Simulation summary

We ran HSE06 (relaxed in HSE06) on O at an interstitial site in amorphous In-Ga-Zn oxide (In:Ga:Zn = 10:1:1 at. ratio) (at a site where it rests at charge 0 as a peroxide ion, with O bonded to Zn at 2.00 Å, In at 2.14 Å, and O bonded to In at 2.17 Å, In at 2.41 Å, Fermi level at the conduction band minimum, against ½O2) (remark: a learned potential made the glass; not checked against measurements, and a related check on crystals missed; one site in one model) and found that its charged-state formation energy (q = 0) is 0.73 eV and its charged-state formation energy (q = -2) is -0.53 eV.
We ran DD-PBE0 on N on O's site in amorphous InGaZnO4 (cooled at 3 K/ps) (at an O site originally bonded to Ga at 1.88 Å, Zn at 2.02 Å, Zn at 2.10 Å, In at 2.29 Å, Fermi level at the conduction band minimum, against ½N2 and ½O2) (remark: a learned potential made the glass; not checked against measurements, and a related check on crystals missed; a single hole may be bound too weakly; one site in one model) and found that its charged-state formation energy (q = 0) is 4.58 eV.
When SiCl2N(CH3)2 adsorbed on Si-terminated TiSi(210) (axes b < c < a) is calculated with optB88-vdW//rev-vdW-DF2 (remark: the same calculation in rev-vdW-DF2 missed its lab check), the formation energy with gas-phase CH4, NH3, SiH4, HCl and H2 molecules as reference is -2.13 eV.
When Mo((CH3)3CN)2(HN(CH3)2)(N(CH3)2)N adsorbed on Mo/N-terminated β-Mo2N(001) is calculated with optB88-vdW//rev-vdW-DF2 (remark: the same calculation in rev-vdW-DF2 missed its lab check), the formation energy referenced to solid Mo and gas-phase CH4, NH3 and H2 is 5.11 eV.
When CH3CHCHC on the (111) surface of nickel is calculated with r²SCAN+rVV10//rev-vdW-DF2 (remark: the same calculation in rev-vdW-DF2 missed its lab check), the reaction energy of formation from gaseous CH4 and gaseous H2 is 4.15 eV.
When Ru(tmm)(CO) adsorbed on Ru(0001) (tmm: trimethylenemethane) is calculated with RPBE//rev-vdW-DF2 (remark: the same calculation in rev-vdW-DF2 missed its lab check), the formation energy referenced to solid Ru and gas-phase CH4, H2O and H2 is 6.37 eV.
When ring-C6 adsorbed on Al/Co-terminated CoAl(110) (ring-C6: a ring of bare carbon atoms) is calculated with optB88-vdW//rev-vdW-DF2 (remark: the same calculation in rev-vdW-DF2 missed its lab check), the reaction energy of formation from gaseous CH4 and gaseous H2 is 11.75 eV.
We ran HSE06 on an O vacancy near the interface of amorphous SiO2 on β-Ga2O3(-201) (1.4 Å into the amorphous SiO2 from interface 1, at a site bonded to 2 Si, Fermi level at the VBM of β-Ga2O3, against O2 molecules) (remark: one site in one model; not checked against measurements) and found that its ΔH_f (q = +1) is 3.27 eV and its ΔH_f (q = 0) is 5.80 eV.
When the SiI2OH adsorbate on a Mo/Si-terminated (110) slab of tetragonal MoSi2 is calculated with optB88-vdW//rev-vdW-DF2 (remark: the same calculation in rev-vdW-DF2 missed its lab check), the ΔE_form (ref. H2O(g), SiH4(g), HI(g), H2(g)) is -4.87 eV.
We ran r2SCAN on O-vacancy defect near the interface between HfO2 and Si(001) (1.0 Å into the amorphous HfO2 from interface 2, the lower (001) face of Si against HfO2, at a site bonded to 1 Hf + 1 Si, Fermi level at the VBM of Si, against O2 molecules) (remark: one site in one model; not checked against measurements) and found that its ΔH_f (q = +1) is 5.45 eV and its ΔH_f (q = 0) is 5.28 eV.
We ran HSE06 (relaxed in HSE06) on an interstitial N2 molecule in amorphous In-Ga-Zn oxide (In:Ga:Zn = 5:1:3) (at a site beside a void where it rests at charge 0 as an N2 molecule, with N bonded to In at 2.63 Å, and N bonded to Zn at 2.14 Å, Fermi level at the conduction band minimum, against N2 gas) (remark: a learned potential made the glass; not checked against measurements; without dispersion; one site in one model) and found that its charged-state formation energy (q = 0) is 2.16 eV.
When an interstitial O2 molecule in 3:2:1 amorphous In-Ga-Zn oxide (ratio In:Ga:Zn) (at a site beside a void where it rests at charge 0 as a triplet O2 molecule, with O bonded to In at 2.50 Å, and O bonded to no metal, Fermi level at the conduction band minimum, against O2 gas) is calculated with HSE06 (remark: a learned potential made the glass; not checked against measurements, and a related check on crystals missed; without dispersion; one site in one model), the charged-state formation energy (q = 0) is 1.73 eV, the charged-state formation energy (q = -1) is 0.62 eV and the charged-state formation energy (q = -2) is 0.18 eV.
When a V_O filled by two H in amorphous In-Ga-Zn-O, In:Ga:Zn = 2:1:2 (mean over sites, Fermi level at the conduction band minimum, against ½O2 and ½H2) is calculated with HSE06 (relaxed in HSE06) (remark: a learned potential made the glass; not checked against measurements), the charged-state formation energy (q = 0) is 3.86 eV.
We ran HSE06 on H_i near the interfaces of the HfO2/SiO2/Si(001) stack (1.0 Å into the Si from interface 1, the upper (001) face of Si against SiO2, bonded to 2 Si at charge +1, bonded to 1 Si at charge -1, Fermi level at the VBM of Si, against H2 molecules) (remark: one site in one model; probably a metastable form; not checked against measurements) and found that its ΔH_f (q = 0) is 1.62 eV.
When SiH2Cl adsorbed on Si-terminated CoSi2(111) precovered with 4.0 (Cp) per nm² (1.49 nm² cell) is calculated with optB88-vdW//rev-vdW-DF2 (remark: the same calculation in rev-vdW-DF2 missed its lab check on clean surfaces; the surface itself rearranges), the ΔE_f (vs. SiH4(g), HCl(g), H2(g)) is -1.39 eV.
We ran r²SCAN+rVV10//rev-vdW-DF2 on atomic H adsorbed on Al/Sc-terminated Al3Sc(111) precovered with 16.4 Al per nm² (1.16 nm² cell) (remark: the same calculation in rev-vdW-DF2 missed its lab check on clean surfaces; the surface itself rearranges) and found that its formation energy relative to H2(g) is -0.22 eV and its ΔΔE_ads vs. clean surface (positive = weaker binding) is 0.29 eV.